{"formula": "Ge, doped with 10^20.62 cm⁻³ Ga, grown at 900 °C with 10^−2.5 bar of hydrogen, annealed at 400 °C", "xc": "VASP (PBEsol)", "common logarithm of the number of holes per cubic centimeter": 20.62, "acceptor ionization energy E_A [eV]": 0.00790, "decimal logarithm of the solubility in atoms per cubic centimetre": 20.96}
{"formula": "SnS grown in a hydrogen ambient (10^0 bar, 370 °C, anion share 1) with Na at a doping level of 10^18.7 cm⁻³ and given a post-growth anneal at 250 °C", "xc": "HSE (33% exact exchange) defect energies in mass action", "remark": "hydrogen from H2 or its compound with the anion, whichever gives it the lower chemical potential", "common logarithm of the number of holes per cubic centimeter": 18.78, "log10(compensating charge concentration [cm^-3])": 12.6, "decimal logarithm of the solubility in atoms per cubic centimetre": 19.33, "supersaturation of the dopant [eV]": -0.157}
{"formula": "GaP, doped with 10^17 cm⁻³ Zn, grown at 900 °C with anion share 0", "xc": "Our DFT code (r²SCAN)", "common logarithm of the number of holes per cubic centimeter": 16.98, "acceptor ionization energy E_A [eV]": 0.0431, "decimal logarithm of the solubility in atoms per cubic centimetre": 19.31, "supersaturation of the dopant [eV]": -0.940}
{"formula": "GaSb grown in a hydrogen ambient (10^−1 bar, 400 °C, anion share 0.8) with Zn at a doping level of 10^20.1 cm⁻³ and given a post-growth anneal at 400 °C", "xc": "VASP (PBEsol with hybrid band edges)", "common logarithm of the number of holes per cubic centimeter": 20.10, "log10(compensating charge concentration [cm^-3])": 15.77, "decimal logarithm of the solubility in atoms per cubic centimetre": 20.12, "supersaturation of the dopant [eV]": -0.00854}
{"formula": "550 °C-annealed WSe2 with a MoSe2 content of 20% and niobium doping of 10^20.65 cm⁻³ (growth conditions: 1100 °C, anion share 0.75, 10^−4 bar hydrogen)", "xc": "VASP (PBEsol with hybrid band edges)", "common logarithm of the number of holes per cubic centimeter": 20.65, "acceptor ionization energy E_A [eV]": 0.141, "supersaturation of the dopant [eV]": -0.119}
{"formula": "WSe2, doped with 10^16 cm⁻³ Nb, grown at 1025 °C with anion share 0.6", "xc": "VASP (PBEsol with hybrid band edges)", "common logarithm of the number of holes per cubic centimeter": 15.92, "acceptor ionization energy E_A [eV]": 0.139, "decimal logarithm of the solubility in atoms per cubic centimetre": 20.80, "supersaturation of the dopant [eV]": -1.87}
{"formula": "4H-SiC, doped with 10^17.9 cm⁻³ Al, grown at 1400 °C with anion share 1 and 10^−2.5 bar of hydrogen, annealed at 1400 °C", "xc": "HSE06 defect energies in mass action", "remark": "hydrogen from H2 or its compound with the anion, whichever gives it the lower chemical potential", "common logarithm of the number of holes per cubic centimeter": 16.98, "decimal logarithm of the solubility in atoms per cubic centimetre": 19.06, "supersaturation of the dopant [eV]": -0.745}
{"formula": "solid solution of 50% Si in Ge grown at 700 °C and containing 10^20 Ga dopant atoms per cm³", "xc": "Our DFT code (r²SCAN)", "common logarithm of the number of holes per cubic centimeter": 20.00, "decimal logarithm of the solubility in atoms per cubic centimetre": 20.49, "supersaturation of the dopant [eV]": -0.234}
{"formula": "zinc-doped GaP with a dopant concentration of 10^17.24 cm⁻³, grown at 710 °C and anion share 0.5", "xc": "VASP (PBEsol with hybrid band edges)", "common logarithm of the number of holes per cubic centimeter": 17.20, "log10(compensating charge concentration [cm^-3])": 13.53, "supersaturation of the dopant [eV]": -0.653}
{"formula": "thallium-doped SnS with a dopant concentration of 10^16.3 cm⁻³, grown at 400 °C and anion share 1", "xc": "VASP (PBEsol with hybrid band edges)", "common logarithm of the number of holes per cubic centimeter": 18.87, "supersaturation of the dopant [eV]": -0.757}
{"formula": "Mg-doped (10^17.8 cm⁻³) GaAs alloyed with 45% GaP and grown at 1000 °C with an anion share of 0.6", "xc": "VASP (PBEsol)", "common logarithm of the number of holes per cubic centimeter": 17.73, "acceptor ionization energy E_A [eV]": 0.0288, "decimal logarithm of the solubility in atoms per cubic centimetre": 19.65, "supersaturation of the dopant [eV]": -0.593}
{"formula": "Si, doped with 10^20.25 cm⁻³ Ga, grown at 1200 °C with 10^−1 bar of hydrogen, annealed at 300 °C", "xc": "VASP (PBEsol)", "common logarithm of the number of holes per cubic centimeter": 20.25, "supersaturation of the dopant [eV]": -0.0424}
{"formula": "4H-SiC, doped with 10^18.5 cm⁻³ Ga, grown at 1800 °C with anion share 1", "xc": "Our DFT code (r²SCAN)", "common logarithm of the number of holes per cubic centimeter": 17.65, "acceptor ionization energy E_A [eV]": 0.183, "log10(compensating charge concentration [cm^-3])": 12.24}
{"formula": "GaAs grown in a hydrogen ambient (10^−1 bar, 1000 °C, anion share 0.7) with Zn at a doping level of 10^20.25 cm⁻³ and given a post-growth anneal at 475 °C", "xc": "Our DFT code (r²SCAN)", "common logarithm of the number of holes per cubic centimeter": 20.25, "acceptor ionization energy E_A [eV]": 0.0222, "log10(compensating charge concentration [cm^-3])": 16.57, "supersaturation of the dopant [eV]": -0.402}
{"formula": "beryllium-doped GaP with a dopant concentration of 10^19 cm⁻³, grown at 750 °C and anion share 0.4", "xc": "Our DFT code (r²SCAN)", "common logarithm of the number of holes per cubic centimeter": 19.00, "supersaturation of the dopant [eV]": -0.341}
{"formula": "SnSe doped with sodium (10^19.5 cm⁻³) and lead (10^19.4 cm⁻³) at a growth temperature of 350 °C and an anion share of 1", "xc": "VASP (PBEsol with hybrid band edges)", "common logarithm of the number of holes per cubic centimeter": 19.50, "acceptor ionization energy E_A [eV]": 0.00163, "log10(compensating charge concentration [cm^-3])": 14.12, "decimal logarithm of the solubility in atoms per cubic centimetre": 19.62, "supersaturation of the dopant [eV]": -0.0326}
{"formula": "Be-doped (10^18.4 cm⁻³) GaAs alloyed with 20% GaP and grown at 1000 °C with an anion share of 0.4", "xc": "VASP (PBEsol with hybrid band edges)", "common logarithm of the number of holes per cubic centimeter": 18.40, "supersaturation of the dopant [eV]": -0.860}
{"formula": "InAs grown in a hydrogen ambient (10^−1 bar, 900 °C, anion share 0.66) with Zn at a doping level of 10^19.38 cm⁻³ and given a post-growth anneal at 450 °C", "xc": "Our DFT code (r²SCAN)", "common logarithm of the number of holes per cubic centimeter": 19.38, "log10(compensating charge concentration [cm^-3])": 15.23, "decimal logarithm of the solubility in atoms per cubic centimetre": 20.70, "supersaturation of the dopant [eV]": -0.576}
{"formula": "SnS, doped with 10^15 cm⁻³ Ag, grown at 700 °C with anion share 1", "xc": "VASP (PBEsol with hybrid band edges)", "common logarithm of the number of holes per cubic centimeter": 19.87, "acceptor ionization energy E_A [eV]": 0.00140, "log10(compensating charge concentration [cm^-3])": 14.64, "supersaturation of the dopant [eV]": -0.957}
{"formula": "phosphorus-doped ZnTe with a dopant concentration of 10^17 cm⁻³, grown at 400 °C and anion share 1", "xc": "VASP (PBEsol with hybrid band edges)", "common logarithm of the number of holes per cubic centimeter": 16.96, "acceptor ionization energy E_A [eV]": 0.0447, "log10(compensating charge concentration [cm^-3])": 13.11, "supersaturation of the dopant [eV]": 0.280}
{"formula": "Si co-doped with Ga (10^20 cm⁻³) and P (10^18.8 cm⁻³) and grown at 900 °C", "xc": "VASP (PBEsol with hybrid band edges)", "common logarithm of the number of holes per cubic centimeter": 19.97, "decimal logarithm of the solubility in atoms per cubic centimetre": 19.54, "supersaturation of the dopant [eV]": 0.240}
{"formula": "aluminum-doped 4H-SiC with a doping concentration of 10^20.7 cm⁻³, annealed at 1200 °C after growth at 2000 °C, an anion share of 0.5 and a hydrogen pressure of 10^−1 bar", "xc": "VASP (PBEsol with hybrid band edges)", "remark": "hydrogen from H2 or its compound with the anion, whichever gives it the lower chemical potential", "common logarithm of the number of holes per cubic centimeter": 17.79, "decimal logarithm of the solubility in atoms per cubic centimetre": 20.01, "supersaturation of the dopant [eV]": 0.472}
{"formula": "Be-doped (10^18.95 cm⁻³) GaP alloyed with 35% GaAs and grown at 1000 °C with an anion share of 0.45", "xc": "VASP (PBEsol)", "common logarithm of the number of holes per cubic centimeter": 18.95, "acceptor ionization energy E_A [eV]": 0.0326, "log10(compensating charge concentration [cm^-3])": 14.09, "supersaturation of the dopant [eV]": -0.827}
{"formula": "GaP with 25% GaAs, doped with 10^17.25 cm⁻³ Be, grown at 600 °C with anion share 0.7 and 10^−1 bar of hydrogen, annealed at 475 °C", "xc": "VASP (PBEsol with hybrid band edges)", "common logarithm of the number of holes per cubic centimeter": 17.22, "decimal logarithm of the solubility in atoms per cubic centimetre": 18.42, "supersaturation of the dopant [eV]": -0.401}
{"formula": "Cd-doped (10^18.43 cm⁻³) GaAs alloyed with 50% GaSb and grown at 500 °C with an anion share of 0.3", "xc": "HSE (33% exact exchange) defect energies with PBEsol corrections in mass action", "common logarithm of the number of holes per cubic centimeter": 18.35}
{"formula": "InAs with 47% GaAs, doped with 10^17.9 cm⁻³ Zn, grown at 700 °C with anion share 0.58", "xc": "VASP (PBEsol with hybrid band edges)", "common logarithm of the number of holes per cubic centimeter": 17.84, "acceptor ionization energy E_A [eV]": 0.0190, "log10(compensating charge concentration [cm^-3])": 14.81, "decimal logarithm of the solubility in atoms per cubic centimetre": 20.11, "supersaturation of the dopant [eV]": -0.721}
{"formula": "BAs, doped with 10^19.78 cm⁻³ Be, grown at 900 °C with anion share 0.5 and 10^−1 bar of hydrogen, annealed at 700 °C", "xc": "Our DFT code (r²SCAN)", "common logarithm of the number of holes per cubic centimeter": 19.78, "decimal logarithm of the solubility in atoms per cubic centimetre": 19.52, "supersaturation of the dopant [eV]": 0.126}
{"formula": "Nb-doped (10^20.7 cm⁻³) WSe2 alloyed with 40% WS2 and grown at 1100 °C with an anion share of 0.6", "xc": "HSE06 defect energies with mass action", "common logarithm of the number of holes per cubic centimeter": 20.70, "supersaturation of the dopant [eV]": -0.102}
{"formula": "CuInS2, doped with 10^19 cm⁻³ Cd, grown at 850 °C with anion share 1 and copper share 1", "xc": "VASP (PBEsol)", "common logarithm of the number of holes per cubic centimeter": 20.62, "log10(compensating charge concentration [cm^-3])": 18.14, "decimal logarithm of the solubility in atoms per cubic centimetre": 20.39, "supersaturation of the dopant [eV]": -0.327}
{"formula": "GaAs, doped with 10^20 cm⁻³ Be, grown at 900 °C with anion share 0.7 and 10^−1 bar of hydrogen, annealed at 400 °C", "xc": "VASP (PBEsol)", "common logarithm of the number of holes per cubic centimeter": 20.00, "acceptor ionization energy E_A [eV]": 0.0202, "supersaturation of the dopant [eV]": -0.573}
{"formula": "Si–30% Ge alloy with gallium doping of 10^20 cm⁻³, grown at 900 °C under a hydrogen partial pressure of 10^0 bar and post-annealed at 725 °C", "xc": "VASP (PBEsol with hybrid band edges)", "common logarithm of the number of holes per cubic centimeter": 20.00, "acceptor ionization energy E_A [eV]": 0.0326}
{"formula": "lithium-doped ZnTe with a dopant concentration of 10^19.5 cm⁻³, grown at 1000 °C and anion share 0.85", "xc": "VASP (PBEsol)", "common logarithm of the number of holes per cubic centimeter": 19.61, "acceptor ionization energy E_A [eV]": 0.0447, "decimal logarithm of the solubility in atoms per cubic centimetre": 21.11, "supersaturation of the dopant [eV]": -0.476}